{"compound": "otherwise H-covered Si(001)-2×1", "system": "reaction SiH2Cl2(g) → SiH2Cl* + Cl* (dissociative adsorption) at neighbouring atoms of two dimers in one row (bare Si and bare Si), 2.36 nm² cell", "method": "r2SCAN+rVV10", "d(Si–Si) at the TS (bond formed) [Å]": 3.17, "d(Cl–Si) at the TS (bond formed) [Å]": 2.39, "TS bond length of the Si–Cl bond that is cleaved [Å]": 2.19, "minimum possible magnitude of the imaginary frequency at the saddle point [1/cm]": 129}